First-principles data

At the r2SCAN+rVV10 level, the point defect V_{Al}× in Al₈Sb₃As₅ (No. 111) (Al-rich) shows an energy of formation of 3.19 eV.